Simulation summary

| formula | space group | theory | remark | net magnetic moment μ [Bohr magnetons per atom] |
|---|---|---|---|---|
| LiLu₁₅Ti₇WO₄₀ | P1, No. 1 | r2SCANh | - | 0.00 |
| 1T-zirconium disulfide | P3̄m1, No. 164 | r2SCAN+rVV10 | - | 0.00 |
| LiCaB₁₀ | Cmmm, No. 65 | r2SCAN | - | 0.00 |
| Sc₂CI₂ | P3̄m1, No. 164 | r2SCAN+rVV10 | - | 0.00 |
| YSbCl₃ | P3̄, No. 147 | r2SCAN+rVV10 | - | 0.00 |
| ScMgAu₂ | Fm3̄m, No. 225 | r2SCAN | - | 0.00 |
| RuSiAsP | Pnma, No. 62 | PBEsol | - | 0.00 |
| MgBe2N2 | P-3m1 | r2SCAN+rVV10 | - | 0.00 |
| W₄O₁₃ | P1, No. 1 | r2SCAN | - | 0.00 |
| Li3Tc2O8F | Pnma | r2SCAN+rVV10 | - | 0.00 |
| Pt₇AuSb₁₆ | R3̄, No. 148 | r2SCAN+rVV10 | - | 0.00 |
| Fe₃Co₂As₄ | Cm, No. 8 | r2SCAN | - | 1.10 |
| CaAu2HfO4 | C2/c | r2SCAN | - | 0.00 |
| Cs₂HgSnS₄ | P1̄, No. 2 | r2SCAN+rVV10 | - | 0.00 |
| Lu2CrO6 | P212121 | r2SCAN | - | 0.00 |
| NdTa₂O₆F | Imma, No. 74 | r2SCAN+rVV10 | 4f moments left out | 0.00 |
| TaWSn | P4/nmm, No. 129 | r2SCAN | - | 0.00 |
| MgBe₄O₅ | I4̄, No. 82 | r2SCAN+rVV10 | - | 0.00 |
| Ni4MnRe2As4TeO26 | P-1 | r2SCAN+U+rVV10 | the magnetic order is undecided | 0.03 |
| BiCuOI2 | R3m | HSE06+D3 | - | 0.00 |
| Sc₃SbS₆ | C2/m, No. 12 | r2SCAN | - | 0.00 |
| K₂Sc₁₂Ge₃P₂S₁₀ | C2/m, No. 12 | r2SCAN | - | 0.00 |
| tantalum triselenide | P2₁/m, No. 11 | optB86b-vdW | - | 0.00 |
| Cd₂InGaGe₂N₆ | I4̄2d, No. 122 | r2SCAN | - | 0.00 |
| Hf₂Ta₂N₅ | C2/m, No. 12 | r2SCAN | - | 0.00 |
| Cu₂BeSiTe₄ | I4̄, No. 82 | r2SCAN | - | 0.00 |
| HfRu₄Ge₂ | P4₂/mnm, No. 136 | r2SCAN | - | 0.00 |
| Ag2Ga | P-62m | r2SCAN | - | 0.00 |
| Cs₂CuVS₄ | Fddd, No. 70 | r2SCAN+rVV10 | - | 0.00 |
| Hf2SnN MAX phase | P63/mmc | PBEsol | - | 0.00 |
| Li₂NdCuOTeS | Pmmn, No. 59 | r2SCAN+rVV10 | 4f moments left out | 0.00 |
| LaNiIn | P6̄2m, No. 189 | r2SCAN | - | 0.00 |